{"compound": "Cu3TaS2Te2", "space_group": "Cmm2, orthorhombic", "system": "+3% uniaxial strain along [010]", "method": "r²SCAN", "longest S bond length in the first coordination shell [Å]": 2.372, "mean lateral strain ε_lat [%]": -0.487}
{"compound": "orthorhombic SiS2", "system": "-0.75% uniaxial strain along [010]", "method": "r²SCAN+D3(BJ)", "longest S bond length in the first coordination shell [Å]": 2.128}
{"compound": "InGaS2", "space_group": "Pmn21", "system": "-1.6% uniaxial strain along [010]", "method": "r²SCAN", "longest S bond length in the first coordination shell [Å]": 2.529, "mean lateral strain ε_lat [%]": 1.323}
{"compound": "Pb4SSe2Te", "space_group": "P2/m, monoclinic", "system": "+1.6% biaxial strain in the (001) plane", "method": "r²SCAN", "longest S bond length in the first coordination shell [Å]": 3.099, "out-of-plane strain normal to (001) [%]": -1.663}